{"compound": "BaSe(100) [Fm-3m] on Ca3PN(100) [Pm-3m]", "method": "r2SCAN+rVV10", "work of separation [J/m²]": 0.812, "shortest distance across [Å]": 2.58, "interface dipole [eV]": -0.349}
{"compound": "Ti3Ge(110) [I-4] on Au(110) [Fm-3m], coincidence cell 3", "method": "r2SCAN+rVV10", "work of separation [J/m²]": 3.25, "shortest distance across [Å]": 2.56, "contact potential [eV]": -1.40}
{"compound": "Ba2ZrO4(110) [I4/mmm] on HfO2(010) [Pbca]", "method": "r2SCAN+rVV10", "work of separation [J/m²]": 2.09, "shortest distance across [Å]": 2.00, "interface dipole [eV]": -1.59}
{"compound": "Fm-3m RbBr(110) on Fd-3m Gd2Ti2O7(110), fit 2", "method": "r2SCAN+rVV10", "work of separation [J/m²]": 0.523, "shortest distance across [Å]": 2.88, "interface dipole [eV]": -0.136}
{"compound": "Bi2GeTe4(0001) [R-3m] on AgScO2(01-12) [R-3m]", "method": "r2SCAN+rVV10", "work of separation [J/m²]": 0.370, "shortest distance across [Å]": 2.97, "interface dipole [eV]": 0.0771}
{"compound": "Pb2ZrTiO6(110) [I4mm] [perovskite (100)] on Bi2Al4O9(001) [Pbam]", "method": "r2SCAN+rVV10", "work of separation [J/m²]": 0.985, "shortest distance across [Å]": 2.16, "interface dipole [eV]": 1.04}
{"compound": "Zr9S2(101) [I41/amd] on CaMg2Sb2(0001) [P-3m1]", "method": "r2SCAN+rVV10", "remark": "this method failed a lab check: work of separation", "work of separation [J/m²]": 1.80}
{"compound": "Au(001) on rhombohedral oxyfluoride-structured YOF(0001)", "method": "r2SCAN+rVV10", "remark": "this method failed a lab check: a work of adhesion's change between two substrates", "work of separation [J/m²]": 0.460, "work of adhesion (at most twice the metal's surface energy) [J/m²]": 0.464, "contact angle [degrees]": 132}